* Zr2Hf4TaMoGe4 in #107: HSE06 ΔE_f -0.35 eV per atom
* Rb2GeBr3Cl2I in #8, Cm configuration, 50% heteroatomic pairs: PBEsol ΔE_f -1.28 eV per atom
* Ti4GaS8 in #216: HSE06 ΔE_f -1.39 eV per atom
* CsAg2OCl in #123: MACE-MPA-0 (machine-learned potential) (remark: doubtful: it relaxed to a cell whose proportions differ from the given one's by over 8%) ΔE_f -0.73 eV per atom
* YBiO4 in #141: HSE06 (remark: doubtful: it includes the strain energy of another functional's geometry) ΔE_f -1.90 eV per atom
* Sc2CoSnGe in #12: HSE06 ΔE_f -0.58 eV per atom
* Ba2Ag3Se2S2 in #139: r2SCAN ΔE_f -1.12 eV per atom
* CuNiSnSe4 in #74: MACE-MPA-0 (machine-learned potential) ΔE_f -0.26 eV per atom